| formula | system | method | remark | activation barrier from the adsorbed reactant [eV] | reverse activation barrier from the separately adsorbed products [eV] | energy of the transition state relative to the gas-phase reactant [eV] |
|---|---|---|---|---|---|---|
| the reaction NH3* → NH2* + H* on Ru(0001) precovered with 1.9 (EtCp) per nm² | 1.59 nm² cell | r2SCAN+rVV10//rev-vdW-DF2 | the same calculation in rev-vdW-DF2 missed its lab check on clean surfaces' barriers | 1.17 | 1.55 | 0.27 |